First-principles data

| formula | space group | theory | result |
|---|---|---|---|
| tetragonal WCo3 | I4/mmm | r2SCAN meta-GGA | real part of the dielectric function at 633 nm 8.7; imaginary part of the relative permittivity at 633 nm 32 |
| monoclinic NbZn13 | C2/m | r2SCAN meta-GGA | C_abs/V of a small sphere in water (400–700 nm) 9.2 μm²/μm³; C_abs/V of a small sphere in water (700–1350 nm) 3.2 μm²/μm³ |